First-principles data

- amorphous Ge20Te45S35: r2SCAN+rVV10 (remark: a learned potential made the glass; the alloy has partly unmixed) specific heat capacity in the harmonic approximation at 500 K 0.292 J g⁻¹ K⁻¹, specific heat capacity in the harmonic approximation at 600 K 0.294 J g⁻¹ K⁻¹
- a-Al0.65Hf0.35O1.68: r2SCAN+rVV10 (remark: a learned potential made the glass) volumetric mass density 5.86 g/cc